PBE+D3(BJ) run on Ga4Se3Te [P-3m1], P-3m1 order with 17% unlike pairs finished: hole eff. mass (directional harmonic avg.) = 0.150 mₑ, ΔE vs. P3m1 order = 0.179 meV per atom